Simulation summary

Calculations on In substituting for Ti (next to 3 S and 3 Se) in TiSnS3Se (P3m1) (1 in 6) with rVV10 yield a substitution energy of 2.86 eV.
With GGA-PBE, we obtain for Ga at the Si position (Ga_Si) (site 2 of 2) in 4H-carborundum (substitution level 1/16) (remark: doubtful: it includes the strain energy of another functional's geometry) a substitution energy of 2.56 eV.
With rSCAN, we obtain for F at the O position (F_O) in β-plumbic oxide (P4₂/mnm, No. 136) (substitution level 1/16) (remark: doubtful: it includes the strain energy of another functional's geometry) a substitution energy of -2.29 eV.
Calculations on Si at the N position (Si_N) (next to 4 Sc and 2 Y) in YSc₃AlN₅ (Cm, No. 8) (substitution level 1/15) with GGA-PBEsol yield a substitution energy of 7.00 eV.
Calculations on P at the Sb position (P_Sb) (site 1 of 5) in ordered Ga₀.₈Al₀.₂Sb (Cm, No. 8) (substitution level 1/15) with SCAN (remark: doubtful: it includes the strain energy of another functional's geometry) yield a substitution energy of -0.37 eV.
With GGA-PBE, we obtain for W at the Nb position (W_Nb) in A15 triniobium germanide (substitution level 1/24) a substitution energy of 0.37 eV.
With PBE+rVV10L, we obtain for S at the Se position (S_Se) (site 3 of 4) in ordered In₀.₂₅Ga₀.₇₅Se (P3m1, No. 156) (substitution level 1/16) (remark: doubtful: it includes the strain energy of another functional's geometry) a substitution energy of -0.16 eV.
With PBEsol+D3, we obtain for Ga at the Zn position (Ga_Zn) in zinc silicon nitride (ZnSiN₂) (R3m, No. 160) (substitution level 1/7) (remark: doubtful: it includes the strain energy of another functional's geometry) a substitution energy of 0.12 eV.
With r2SCAN+SOC, we obtain for Bi at the Ge position (Bi_Ge) in ordered Si₁.₅Ge₀.₅C (P2₁, No. 4) (substitution level 1/4) (remark: doubtful: it includes the strain energy of another functional's geometry) a substitution energy of 2.53 eV.
With GGA-PBEsol, we obtain for Al at the Ge position (Al_Ge) (6-fold site) in ordered Ge₁.₅Si₁.₅N₄ (Imm2, No. 44) (substitution level 1/6) a substitution energy of -1.37 eV.
With GGA-PBE, we obtain for K at the Ba position (K_Ba) (site 1 of 2) in Ba₃HfTi₂O₉ (Pmm2, No. 25) (substitution level 1/6) (remark: doubtful) a substitution energy of 4.08 eV.
With DFT-LDA, we obtain for Bi substituting for Ge in half-Heusler TiPtGe (F-43m) (1 in 8) (remark: doubtful: it includes the strain energy of another functional's geometry) a substitution energy of 2.05 eV.